Compound & Space group & System & Functional & Electron affinity [eV] \\
\hline
Sb$_4$SeTe$_5$ & Cm, no. 8 & (010)-oriented surface, 8.5 Å thick film & DFT-PBE & 4.02 \\